First-principles data

Crystal & Space group & System & Functional & Remark & Result \\
\hline
HfTaO4 & Cmmm & - & DFT (LDA) & - & near-Fermi-level density of states (DOS, window half-width ≈ 0.2 eV) 0.447 states/eV per atom \\
AuGaTe2 & R-3m, #166 & - & SCAN & - & near-Fermi-level density of states (DOS, window half-width ≈ 0.2 eV) 0.461 states/eV per atom; ⟨vF⟩ 9.593 10⁵ m/s \\
NbO6PbTi2 & P4/mmm, #123 & - & DFT (LDA) & - & near-Fermi-level density of states (DOS, window half-width ≈ 0.2 eV) 0.874 states/eV per atom; largest on-site spin moment 0.000 μ_B \\
LuLaTe6 & - & sheet, +1.5% biaxial strain in its plane & DFT-PBEsol & doubtful & near-Fermi-level density of states (DOS, window half-width ≈ 0.2 eV) 0.303 states/eV per atom \\
Li & Im-3m & - & DFT (r2SCAN) & - & near-Fermi-level density of states (DOS, window half-width ≈ 0.2 eV) 0.438 states/eV per atom; ⟨vF⟩ 9.302 10⁵ m/s \\
Ti2SiGe & P-6m2 & -0.8% biaxial strain in the (0001) plane & DFT (r2SCAN) & doubtful & near-Fermi-level density of states (DOS, window half-width ≈ 0.2 eV) 0.338 states/eV per atom \\
CoNi6Cu & P4/mmm & -0.8% uniaxial strain along [001] & DFT-PBEsol & - & near-Fermi-level density of states (DOS, window half-width ≈ 0.2 eV) 1.171 states/eV per atom; spin polarization near the Fermi level -71.75 %; largest on-site spin moment 1.826 μ_B; energy relative to the unstrained structure 0.489 meV atom⁻¹ \\
ZrReS4 & P-6m2 & - & DFT (LDA) & - & near-Fermi-level density of states (DOS, window half-width ≈ 0.2 eV) 0.601 states/eV per atom; largest on-site spin moment 0.000 μ_B \\
Ag3Au & Cmmm, #65 & uniaxial [001] strain of +1.5% & rSCAN & - & near-Fermi-level density of states (DOS, window half-width ≈ 0.2 eV) 0.266 states/eV per atom \\
PTa & P-6m2, #187 & constrained to the MoP lattice & DFT-PBEsol & - & near-Fermi-level density of states (DOS, window half-width ≈ 0.2 eV) 0.152 states/eV per atom; ⟨vF⟩ 4.727 10⁵ m/s \\
L12 Co3Nb & Pm-3m, #221 & at a pressure of 7.5 GPa & DFT-PBEsol & - & near-Fermi-level density of states (DOS, window half-width ≈ 0.2 eV) 0.926 states/eV per atom; ⟨vF⟩ 2.788 10⁵ m/s; G_Hill 157.5 GPa; VRH Young's modulus 401.3 GPa; stiffness matrix element C11 447.1 GPa; stiffness matrix element C12 221.3 GPa \\
Ag2SrZn2 & I4/mmm, #139 & - & DFT-PBEsol & - & near-Fermi-level density of states (DOS, window half-width ≈ 0.2 eV) 0.454 states/eV per atom \\